With r2SCAN with HSE06 band edges + a hydrogenic model with r2SCAN's band mass, we obtain for Zn on Al's site in Ga3AlP4 (space group P-43m) (an ordered alloy) (remark: this method missed its lab check) an acceptor ionization energy (0/−1) of 0.08 eV and a transition level ε(0/−1) measured down from the CBM of 2.21 eV. Calculations on a C atom occupying an O lattice site in bixbyite indium oxide (charge +3, spin 1/2, about C1 symmetry, nucleus: In with 5 O at 2.09 to 2.14 Å, 3.64 Å from the atom with the most spin) with HSE06 (remark: this charge is never the stable one; the isotropic part lacks core polarization) yield an indium-115 isotropic HFC constant of 69.8 MHz and a ¹¹⁵In dipolar hyperfine coupling T (A∥ = A_iso + 2T) of 0.95 MHz. With HSE06, we obtain for a vacant O site neighboring a S atom occupying an O lattice site in monoclinic gallium oxide (O sites: CN = 3 to Ga, d_avg = 1.91 Å, and CN = 3 to Ga, d_avg = 1.87 Å, M = 1 μB (q = +1), 0 μB (q = 0), metastable at q = +1) (remark: one charge is never the lowest (negative U)) a transition level ε(+1/0) measured from the VBM of 1.96 eV and a donor ionization energy (+1/0) of 2.25 eV. Calculations on Br trapped at a vacancy of Si in orthorhombic titanium monosilicide (space group No. 62) (Br adjacent to 5 Ti and 2 Si) with r2SCAN (remark: rough, from a coarse k-mesh) yield a defect relaxation volume of 10.1 Å3. Calculations on the etch step (*N)SiF3 + Cl(g) → *N• + SiClF3(g) (Cl• breaking the last Si-N back bond, from the Si side; once the site has reacted with 2 HF) on amorphous Si3N4 with 4.3 F and 4.3 NH per nm² (site with one Si atom initially bonded to three F (1.57, 1.58, 1.58 Å) and one N (1.67 Å), 1.16 nm² surface cell) with rev-vdW-DF2//r2SCAN+rVV10 (remark: not checked against measurements; one patch of a glass that a learned potential made; one site of one small amorphous model; the surface is metastable, as it has a lower form; without the halogen atom's spin-orbit coupling) yield an initial-state adsorption energy E_ads (negative values indicate binding) of -1.26 eV. With rev-vdW-DF2, we obtain for an ordered monolayer of the phosphonic acid C4H11O3P (R-PO(OH)2 → RPO3* + H2, R = butyl) on bare Al(111) substrate (molecular coverage 3.63 nm⁻², 1 per periodic cell) (remark: this kind of calculation missed its lab check) a coating thickness t (highest atom of the surface before coating to highest atom of the monolayer, H ignored) of 6.8 Å. With r2SCAN + harmonic transition-state theory, we obtain for C diffusing interstitially in hexagonal palladium silicide (space group No. 189) (in the (001) plane, where transport is slowest) (remark: not checked against measurements; one saddle of the network is mostly a move of host atoms, with an assumed prefactor; one hop wasn't confirmed by a DFT saddle, so a barrier may be higher) a log₁₀[D(100 °C)/(m² s⁻¹)] of -26.2, a log₁₀[D(400 °C)/(m² s⁻¹)] of -17.4, a log₁₀[D(800 °C)/(m² s⁻¹)] of -13.4, an activation energy for diffusion from the Arrhenius slope at 400 °C of 1.44 eV and a log₁₀[D₀/(m² s⁻¹)] at 400 °C of -6.7. With HSE06 at r2SCAN's lattice, we obtain for a Sb atom occupying a Sn lattice site neighboring a N atom occupying an O lattice site in rutile tin dioxide (charge 0, Cs symmetry, local vibrational mode: the only one) (remark: its lab check passed, but had no case like this) a harmonic vibrational frequency of 873 cm⁻¹. With HSE06 (relaxed in HSE06), we obtain for chlorine substituting for oxygen in amorphous indium gallium oxide with In:Ga = 1:5 (O site, d(Ga–O) = 1.84, 1.84, 1.92 Å in the defect-free cell) (remark: a learned potential made the glass; not checked against measurements; one site in one model; includes a lasting rearrangement of the glass) a Fermi level, counted upwards from the conduction band minimum, at which the ion takes two electrons and parts into a neutral O vacancy and a distant ion (charge +1) of 0.30 eV. With rev-vdW-DF2, we obtain for Al/Ru-terminated RuAl(110) with one Al atom 2.1 Å below the surface replaced by Nb a height of Nb relative to the top atomic plane of the clean surface of -2.05 Å, an off-site relaxation distance of niobium of 0.07 Å, a nearest-neighbor Nb–Ru distance of 2.61 Å, a nearest-neighbor Nb–Al distance of 2.98 Å, a Bader effective charge of Nb of 1.23 e and a maximum host-atom displacement of 0.09 Å. Calculations on gaseous TaCl5(C2H4) (name: pentachloro(ethylene)tantalum) with G0W0@ωB97X-D3(BJ)//ωB97X-D3(BJ) (remark: not checked against measurements) yield an E_B of occupied level 7 (numbered from the HOMO, degenerate levels grouped) of 14.2 eV, an E_B of occupied level 8 (numbered from the HOMO, degenerate levels grouped) of 14.8 eV, an E_B of occupied level 9 (numbered from the HOMO, degenerate levels grouped) of 15.9 eV, an E_B of occupied level 10 (numbered from the HOMO, degenerate levels grouped) of 17.4 eV, an E_B of occupied level 11 (numbered from the HOMO, degenerate levels grouped) of 20.6 eV and an E_B of occupied level 12 (numbered from the HOMO, degenerate levels grouped) of 24.6 eV. With RPBE + harmonic transition-state theory on rescaled rev-vdW-DF2 geometries and vibrations, we obtain for F out-diffusion at Sc-terminated ScSi(010) (c shortest, b longest, most weakly held atom of an adsorbed F layer, 10.3 atoms per nm² (6 per cell), remainder left on the surface, deeper minimum (2.15–4.3 Å) to shallower minimum (≤ 2.15 Å), both lowest-energy sites) (remark: not checked against measurements; a whole plane shifted sideways, so it may depend on the slab's size; the saddle leads to a state with a displaced host atom; the saddle leads to a state with another adatom moved) a lg(k/s⁻¹) at 200 °C of 3.6, a lg(k/s⁻¹) at 300 °C of 5.3 and a lg(k/s⁻¹) at 400 °C of 6.4. With ωB97M-V/SMD//B3LYP-D4 with no outer waters, we obtain for [Ni(C2H8N2)3]²⁺(aq) (octahedral, triplet, ligand bound by 6 amine N; ligand, in any protonation state: ethylenediamine) a highest occupied molecular orbital (HOMO) energy of -8.720 eV, a lowest virtual orbital energy ε_L (possibly a diffuse state) of 1.020 eV, a solvation free energy (continuum model) of -736.5 kJ mol⁻¹ and a dipole moment (origin at the center of mass) of 0.02 D. With HSE06 on r2SCAN+rVV10 geometries, we obtain for planar-constrained hexagonal h-GaN with 12.5% of the cations replaced by Sr and 12.5% by Ge (stress-free, Ga36Sr6Ge6N48 SQS supercell, one configuration) (remark: this method missed its lab check) a computed VBM–CBM gap (counting any defect levels) of 1.92 eV. With r2SCAN+rVV10, we obtain for Zn/W co-doped zinc-blende GaN (37.5% Zn and 12.5% W, as fractions of cation sites) (stress-free, Ga24Zn18W6N48 SQS supercell, one configuration) a mean q_B(Ga) of 1.65 e, a mean q_B(Zn) of 1.11 e, a mean q_B(W) of 2.44 e and a mean q_B(N) of -1.55 e. With rev-vdW-DF2, we obtain for the surface reaction CH3CHCH3_ads → CH3CCH3_ads + H_ads on NiSi(010) terminated by both Ni and Si atoms (axis convention b < a < c) a C–H distance in the transition state, breaking bond of 1.92 Å, a magnitude of the TS imaginary frequency with the slab atoms held fixed of 605 cm⁻¹, a net Bader charge of the adsorbate at the transition state of -1.10 e and a ΔZPE‡ (forward) of -0.20 eV.